Computed values

## Ru (space group Fm-3m)
r²SCAN+DMFT at 600 K with a fixed double counting results
remark: with mostly assumed scattering
κ_e(600 K) from paramagnetic DMFT: 230.0 W/m-K

## Sn2CuAs3 (space group Cc, No. 9)
DFT-PBEsol results
mean atomic volume: 25.3 Å^3/atom

## ilmenite-type zinc metagermanate
r²SCAN+rVV10 results
theoretical density: 6.32 g/cm3
decomposition energy (negative if stable): 13 meV/atom
atomisation energy per atom: 4.68 eV per atom

## Sc3SbSe2 (space group P-3m1, No. 164)
r²SCAN, from the optical spectrum results
intraband plasma frequency: 4.00 eV

## Er7Ni2Te2 (space group Imm2)
Meep, on r²SCAN+rVV10 results
wire-grid PER at 248 nm: 29.3 dB
wire grid polarizer transmission (248 nm): 44 %

## Be4WO7 (space group F-43m)
r²SCAN, from the elastic constants results
polycrystalline longitudinal sound velocity: 8.60 km s⁻¹
S-wave velocity V_S of the polycrystalline aggregate: 4.85 km s⁻¹
Debye temperature θ_D calculated from elastic constants: 766 K

## GaMg6Ge2 (space group Immm, No. 71), gap: HSE06, wavelength: 365, period: 100, width: 30, height: 150
PBEsol, with independent particles results
thin-film refractive index (n) at λ = 365 nm: 1.95
k_film(365 nm): 4.00

## (11-1)-oriented ordered Hf0.25Zr0.75O2 surface (space group P1, No. 1)
r²SCAN+rVV10 results
remark: may be polar
E_surf: 1.80 J/m²

## (10-11)-oriented Al5CdBa5 surface (space group P-6m2, No. 187)
DFT-r2SCAN results
E_surf: 0.60 J/m²

## InGeSe3 (space group P-31m, No. 162)
DFT-r2SCAN results
shear modulus μ: 13 GPa
elastic modulus (E): 33 GPa

## Mo2MgLa4O12 (space group C2/m, No. 12)
DFT-r2SCAN results
shear modulus μ: 46 GPa
elastic modulus (E): 123 GPa

## wurtzite-stannite CdLi2GeS4, temperature: 300, bands: hse06, carriers: holes, doping: 19
strained cells' levels (r²SCAN, without spin-orbit coupling) results
deformation potential constant for holes: 2.1 eV

## CoSeI (space group Pmmn, No. 59)
r²SCAN+rVV10 results
theoretical density: 6.12 g/cm3
decomposition energy (negative if stable): 70 meV/atom
atomisation energy per atom: 3.29 eV per atom

## Sc4SiS2 (space group Cmcm, No. 63)
DFT-r2SCAN results
⟨ε_2^inter⟩ (λ = 800–2500 nm): 25.5
volume-normalized absorption cross-section of a small spherical particle in water, averaged over λ = 700–1350 nm: 9.3 μm² per μm³
volume-normalized absorption cross-section of a small spherical particle in water, averaged over λ = 400–700 nm: 18.7 μm² per μm³

## InWO4 (space group P2/c)
DFT-r2SCAN results
remark: the magnetic order is undecided
magnetic moment per atom: 0.00 Bohr magnetons per atom

## ZnCaGe2 (space group P-3m1, No. 164)
DFT-r2SCAN results
theoretical density: 4.78 g/cm3
decomposition energy (negative if stable): 105 meV/atom
atomisation energy per atom: 3.19 eV per atom
N(E_F): 0.26 per eV per atom

## (0001)-oriented D019 GaFe3 surface
DFT-r2SCAN results
E_surf: 1.87 J/m²

## UNiSe3 (space group Pnma, No. 62)
DFT-r2SCAN results
width of the photon-energy range with indefinite permittivity: 0.00 eV
chroma √(a*² + b*²): 8
perceptual lightness L*: 67.2
color coordinate a*: 0.00
colour coordinate b*: 8
solar absorptance of a flat surface: 60 %

## (0001)-oriented magnetoplumbite-type strontium hexaaluminate surface
r²SCAN+rVV10 results
remark: may be polar
E_surf: 2.04 J/m²

## ZrBiO4 (space group P-1, No. 2)
r²SCANh results
magnetic moment per atom: 0.00 Bohr magnetons per atom

## CoVB3 (space group Cmcm, No. 63)
DFT-r2SCAN results
shear modulus μ: 223 GPa
elastic modulus (E): 539 GPa

## PZT 50/50 (Pb2ZrTiO6) (space group P4mm, No. 99), (211) face
DFT-r2SCAN results
E_surf: 0.96 J/m²

## La2TiO5 (space group Pnma), carriers: electrons
DFT-HSE06 results
remark: or more
HSE06 conduction-band effective mass in the heavy-mass direction: 50 m0

## ordered ZnTe0.5S0.5 (space group Cm, No. 8)
DFT-r2SCAN results
incompressibility: 61 GPa

## wurtsalt ZrZnN2
Boltzmann equation in r²SCAN results
wave-like tunneling fraction of the lattice thermal conductivity at room temperature from the Boltzmann transport equation with r2SCAN: 2.97 %
r2SCAN anisotropy ratio (max/min) of the lattice thermal conductivity κ_L at room temperature: 1.11
lowest directional κ_L at room temperature (r2SCAN): 7.46 W/m-K
r2SCAN average phonon linewidth-to-frequency ratio at room temperature: 3.4 %
average κ_L at room temperature (BTE, r2SCAN): 8.02 W/m-K

## EuB2S4 (space group P21/c, No. 14)
DFT-r2SCAN results
calculated band gap: 1.00 eV

## MnNi6Ge (space group P4/mmm)
r²SCAN, from the Fermi surface results
⟨ω_p⟩: 4.61 eV

## NbTi3La3Ba2O15 (space group P3c1, No. 158)
DFT-HSE06 results
calculated E_g^dir: 4.34 eV

## Pd6Ag3Te (space group C2/m)
DFT-r2SCAN results
theoretical density: 11.16 g/cm3
decomposition energy (negative if stable): 13 meV/atom
atomisation energy per atom: 3.69 eV per atom
N(E_F): 0.40 per eV per atom

## gallium germanium telluride (GaGeTe) (space group R-3m, No. 166)
Boltzmann equation in r²SCAN+D4 results
wave-like tunneling fraction of the lattice thermal conductivity at room temperature from the Boltzmann transport equation with r2SCAN: 0.29 %
average κ_L at room temperature (BTE, r2SCAN): 14.28 W/m-K
mean relative phonon linewidth at room temperature (dispersion-corrected r2SCAN): 0.5 %
lattice thermal conductivity along the least conductive direction at room temperature (BTE, r2SCAN): 1.70 W/m-K
lattice thermal conductivity anisotropy κ_max/κ_min at room temperature (dispersion-corrected r2SCAN): 12.1

## sodium hexachlorostannate(IV) (Na2SnCl6) (space group Pnnm, No. 58)
DFT-HSE06 results
calculated band gap: 4.42 eV

## Os4Sc3Pa (space group P4/mmm, No. 123)
DFT-r2SCAN results
magnetic moment per atom: 0.00 Bohr magnetons per atom